Simulation summary

transition-state theory on rev-vdW-DF2//r2SCAN+rVV10 run on pristine (100) surface of TiN, reaction tBuCOOH → O2CtBu* + H* (by O-H scission, with the H going to the surface's N; tBuCOOH = pivalic acid), supercell area 1.16 nm², p_gas = 10 Pa (remark: this method missed its lab check on sticking probabilities; no saddle was found) finished: log10 of the forward rate per site in s⁻¹ at 250 °C, ignoring the reverse reaction = 4.4